Simulation summary

compound; symmetry; system; theory; remark; result
clean Ge(001)-2×1; -; "reaction H2O(g) → OH* + H* (dissociative adsorption; OH goes to the Ge atom and H to the Sn atom) at the two atoms of one dimer (bare Ge and bare Sn), 2.56 nm² cell"; r2SCAN+rVV10; -; "ΔE_ZPE of the intrinsic activation barrier (adsorbed state → TS) -0.18 eV; change in the transition-state energy on including ZPE, versus separated reactants -0.08 eV; ΔE_ZPE of adsorption, prior to reaction 0.10 eV; difference in zero-point energy between the product and the separated reactants (product minus reactants) -0.04 eV"
zinc-blende InP; F-43m; Si on In's site next to a vacancy of In, charge -1, spin 1/2, about C1 symmetry, nucleus: In with 4 P at 2.54 to 2.57 Å, 2.55 Å from the atom with the most spin; DD-PBE0 on HSE06 geometries; -; Voronoi spin population of the atom 0.006 electrons
Si3H8 adsorbate on the Si-terminated (111) surface of CoSi2 precovered with 3.4 C₂H₅C₅H₄ per nm²; -; lateral cell area: 1.49 nm²; rev-vdW-DF2; the layer has a lower arrangement that the search missed; "longest silicon-hydrogen bond length in the adsorbate 1.50 angstrom; r_max(Si–Si), adsorbate-internal bonds 2.35 angstrom"
aqueous peracetic acid with HF oxidizing the Ge-Ge bond of the germanium model cluster Ge(GeH3)2(OH)-GeH3; -; 3 extra waters included explicitly, relative to the preassociated etchant at 1 M, multistep oxidation path; r2SCAN-D4/SMD//B3LYP-D4; "this method missed its lab check; the change with temperature is unreliable; ωB97M-V's barriers for Ge and SiGe are far above those from measured etch rates"; log₁₀(k_TST/s⁻¹) per bond (80 °C, [preassociated etchant] = 1 M) 2.3